First-principles data

With vdW-DF-C09, we obtain for a 2D sheet of Bi₄Sb₂Te₆S₃ (remark: doubtful: it includes the strain energy of another functional's geometry) an enthalpy of mixing from the two-dimensional end members Bi₄Sb₂Te₉ and Bi₄Sb₂S₉ of the same structure type of 30.42 meV/atom.